[rVV10] W2TiMoTe8 (P1), neutral vacant W site (VW), 24-atom cell: N(E) within ~0.4 eV of E_F = 0.745 states/eV per atom
[r2SCAN-L] YZrZn6 (P-6m2): N(E) within ~0.4 eV of E_F = 0.447 states/eV per atom